Task: estimate the BEEF-vdW result for PdY [Cmcm, #63].
Answer: density of states within about 0.2 eV of the Fermi level 0.700 states/eV per atom and mean Fermi velocity 4.657 10⁵ m/s

Task: estimate the SOGGA11 result for Pd4Ta [I4/m, #87].
Answer: density of states within about 0.2 eV of the Fermi level 0.834 states/eV per atom

Task: estimate the GGA-PBEsol result for PtPd2Au [P4/mmm] (+2% biaxial strain in the (001) plane).
Answer: density of states within about 0.2 eV of the Fermi level 1.477 states/eV per atom, mean Fermi velocity 2.706 10⁵ m/s and mean in-plane stress, positive in tension 2.636 GPa

Task: estimate the rVV10 result for Nb2PtS4Se2 [C2/m, #12] ((010) biaxial strain, ε = -1.2%).
Answer: density of states within about 0.2 eV of the Fermi level 0.188 states/eV per atom, energy relative to the unstrained cell 2.196 meV/atom and mean in-plane stress, positive in tension -1.452 GPa

Q: What does DFT-LDA give for TaTi2Se4Te2 [P3m1] (-1% biaxial strain in the (0001) plane) (remark: doubtful: the average over energy may be far from the value at the Fermi level itself, and can even change the other way)?
A: The density of states within about 0.2 eV of the Fermi level is 0.848 states/eV per atom.

Q: What does SCAN give for A15 Cr3Ge?
A: The density of states within about 0.2 eV of the Fermi level is 0.714 states/eV per atom.

Q: What does DFT-LDA give for PtCo2FeN [P4/mmm, #123] ((001) biaxial strain, ε = +1%)?
A: The density of states within about 0.2 eV of the Fermi level is 1.014 states/eV per atom, the spin polarisation near the Fermi level is -45.61 %, the largest spin moment on one atom is 2.331 μB, the energy relative to the unstrained cell is 3.539 meV/atom and the mean in-plane stress, positive in tension is 5.207 GPa.

Task: estimate the DFT-LDA result for Hf4RuAg3 [P4/mmm].
Answer: density of states within about 0.2 eV of the Fermi level 0.931 states/eV per atom